Task: estimate the r2SCAN+rVV10 result for an isolated Ru adatom on one Nb layer pseudomorphic with Ta(110) (remark: the added element's arrangement is assumed).
Answer: distance to the nearest Nb atom (at its lowest site) 2.38 Å, height above the clean surface's outermost atom (at its lowest site) 1.69 Å, Bader charge (at its lowest site) -0.92 e and magnitude of its Hirshfeld spin moment (at its lowest site) 0.00 μB